At the harmonic transition-state theory on optB88-vdW//rev-vdW-DF2 level, HCO* → CH* + O* on Pt(111) (remark: the same calculation in rev-vdW-DF2 missed its lab check on barriers) shows a lg(k<sub>fwd</sub>/s⁻¹) at 200 °C of -10.3, a lg(k<sub>fwd</sub>/s⁻¹) at 300 °C of -6.6, a lg(k<sub>fwd</sub>/s⁻¹) at 400 °C of -3.9 and a lg(k<sub>rev</sub>/s⁻¹) at 300 °C, site-normalised, unit coverages of -1.5. At the r2SCAN+rVV10 level, a substrate-free HfO<sub>2</sub> film 2 cation layers thick, cut parallel to the (111) plane of the cubic Fm-3m crystal (bare surfaces) (remark: not checked against measurements) shows a mean bond length of surface oxygen with 3 cation neighbours of 2.20 Å, a mean Bader charge of 3-coordinate oxygen at the surface of -1.35 e, a mean bond length of surface oxygen with 4 cation neighbours of 2.16 Å and a mean Bader charge of 4-coordinate oxygen at the surface of -1.33 e. At the LAK with a full core hole on r2SCAN geometries level, an O atom (neighbours Zn at 1.98 Å (which has 4 O), Zn at 2.04 Å (4 O), Zn at 2.15 Å (5 O), In at 2.29 Å (5 O), Zn at 2.29 Å (5 O)) in amorphous In-Zn oxide (In:Zn = 1:3) (defect-free, quenched sample 2, 1 eV broadening, energy scale calibrated to ZnO's measured peak) (remark: not checked against measurements; a learned potential made the glass) shows an O K-edge absorption cross section at the 1st of 3 peaks of 1.10 Mb, a X-ray absorption cross-section σ at the 2nd of 3 O K-edge peaks of 0.87 Mb and a σ<sub>abs</sub> at the 3rd of 3 O K-edge peaks of 0.38 Mb. At the optB88-vdW//rev-vdW-DF2 level, decomposition of adsorbed CH<sub>3</sub>NH<sub>2</sub> to adsorbed CH<sub>3</sub> and adsorbed NH<sub>2</sub> on Ni/Si-terminated NiSi(111) (remark: not checked against measurements) shows a ΔE of reaction with adsorbates at infinite separation of -1.15 eV.